Ge4PbC3 (P3m1), on the lattice of Ge4SnC3; GFN1-xTB (tight binding); density of states within about 0.2 eV of the Fermi level: 0.135 states/eV per atom
Ni7Pd (Fm-3m); DFT (PBEsol); density of states within about 0.2 eV of the Fermi level: 1.623 states/eV per atom; spin polarisation near the Fermi level: -79.51 %; largest spin moment on one atom: 0.707 μB
Hf2TaSe6, isolated sheet, +1.6% biaxial strain in its plane; DFT (PBE); density of states within about 0.2 eV of the Fermi level: 0.357 states/eV per atom; energy relative to the unstrained cell: 4.750 meV/atom; mean in-plane stress, positive in tension: 1.291 N/m
HfTiSi2 (Pmc21); DFT-LDA; density of states within about 0.2 eV of the Fermi level: 0.283 states/eV per atom
C40 NbSi2 (P6422); DFT (PBEsol); density of states within about 0.2 eV of the Fermi level: 0.393 states/eV per atom
CoPt3Cu2 (P3m1), -1.5% biaxial strain in the (11-20) plane; revPBE; density of states within about 0.2 eV of the Fermi level: 0.717 states/eV per atom; spin polarisation near the Fermi level: -41.29 %; largest spin moment on one atom: 1.851 μB
HfTiGe2 (Pmma), -1.2% uniaxial strain along [001]; DFT (PBE); density of states within about 0.2 eV of the Fermi level: 0.490 states/eV per atom
Ag3In4 (I4/mmm), -1.5% biaxial strain in the (001) plane; PBE+D3(BJ); density of states within about 0.2 eV of the Fermi level: 0.315 states/eV per atom
TiSi (Cmmm), at 2.5 GPa; WC; density of states within about 0.2 eV of the Fermi level: 0.522 states/eV per atom
V2S5 (Cmmm), started as Cmmm; DFT (PBE); density of states within about 0.2 eV of the Fermi level: 0.517 states/eV per atom; spin polarisation near the Fermi level: 14.59 %; largest spin moment on one atom: 0.634 μB
LiAg2Al (P4/mmm), +1.5% biaxial strain in the (001) plane; PBE+SOC; density of states within about 0.2 eV of the Fermi level: 0.261 states/eV per atom; mean Fermi velocity: 11.85 10⁵ m/s
Y4Pd4AlBi (P4/m), +3% uniaxial strain along [100]; revTPSS; density of states within about 0.2 eV of the Fermi level: 0.601 states/eV per atom